{"formula": "a Si dangling bond (backed by three N) with B in place of the Si near the interface of Si3N4 on the polar faces of Al0.25Ga0.75N", "case": "5.1 Å into the amorphous Si3N4 from interface 2, the N face, (000-1), of Al0.25Ga0.75N against Si3N4", "xc": "HSE", "remark": "one site in one model; not checked against measurements", "passivation reaction energy (negative if exothermic) exchanging atoms with α-rhombohedral B and Si (Fermi level at mid-gap of Al0.25Ga0.75N) [eV]": -1.52}